Simulation summary

We ran MGGAC on YPtAs in P63/mmc and found that its electronic density of states near the Fermi level (within about 0.4 eV) is 0.257 states/eV per atom. When Li substituting for Cu in CuAuSn in I4/mmm (1 in 10) is calculated with hybrid DFT (HSE06), the electronic density of states near the Fermi level (within about 0.4 eV) is 0.246 states/eV per atom. When TiIrCo6 in P4/mmm is calculated with DFT (PBEsol), the electronic density of states near the Fermi level (within about 0.4 eV) is 1.444 states/eV per atom, the degree of spin polarisation around EF is 4.77 % and the highest spin magnetic moment among all atomic sites is 0.841 μB. We ran HSE12 on Ca3Ni2Sn4 in C2/m and found that its electronic density of states near the Fermi level (within about 0.4 eV) is 0.347 states/eV per atom. We ran v2-sregTM on NbCo4Ni in F-43m and found that its electronic density of states near the Fermi level (within about 0.4 eV) is 1.263 states/eV per atom, its degree of spin polarisation around EF is -58.62 % and its highest spin magnetic moment among all atomic sites is 1.427 μB. We ran BEEF-vdW on a neutral vanadium interstitial in V2WMoS8 in P3m1 (36-atom cell) and found that its electronic density of states near the Fermi level (within about 0.4 eV) is 0.420 states/eV per atom, its degree of spin polarisation around EF is -7.06 %, its net spin magnetic moment per cell is 4.559 μB and its highest spin magnetic moment among all atomic sites is 1.850 μB. When the point defect V_Pd (q = 0) (site 3 of 4) in CaZr2Pd9 in P4/mmm (24-atom cell) is calculated with DFT (PBEsol), the electronic density of states near the Fermi level (within about 0.4 eV) is 0.388 states/eV per atom. When W5MoAl2 in P-4m2 is calculated with DFT (PBEsol), the electronic density of states near the Fermi level (within about 0.4 eV) is 0.407 states/eV per atom, the polycrystalline shear modulus in the Voigt-Reuss-Hill approximation is 147.1 GPa, the VRH-averaged elastic modulus E is 371.8 GPa, the elastic stiffness c11 is 527.2 GPa, the elastic stiffness c12 is 127.9 GPa and the elastic stiffness c13 is 135.7 GPa.